formula & case & theory & surface energy [J/m²] \\
\hline
CrB-type strontium monosilicide(001) slab & 8.1 Å thick layer & SevenNet-l3i5 (machine-learned potential) & 0.60 \\